When the R-Nb₂O₅ (010) surface (5.7 Å film) is calculated with DFT-HSE06, the mean distance to the closest neighbouring atom is 1.825 angstrom, the slab thickness between the outermost nuclei is 5.114 angstrom and the minimum distance between any two atoms is 1.763 angstrom.
We ran DFT-PBEsol on As₂Ca₂Pt (C2/m) and found that its θD from the mean sound velocity is 264.2 K.
When the (010) surface of Mg2Rh3In (Cmmm) (13.2 Å film) is calculated with HSEsol, the workfunction is 4.40 eV.
We ran MS-PBEl on the CrW (001) surface (P4/nmm) (6.0 Å film) (remark: doubtful: it includes the strain energy of another functional's geometry) and found that its surface formation energy is 3.97 J/m².